Calculated properties

DFT-r2SCAN gives CrSi2-type HfSn2 an electron–phonon coupling constant λ of 0.36, a Σλ_ν/λ for the three lowest phonon branches (ν = 1–3) of 19 %, a SC transition temperature (Tc) of 0.00 K, a Tc (anisotropic) of 0.00 K, an electronic specific heat coefficient γ including electron-phonon enhancement of 3.7 mJ/(K² mol of formula units) and a total density of states at EF (spin up + spin down) of 0.38 per eV per atom.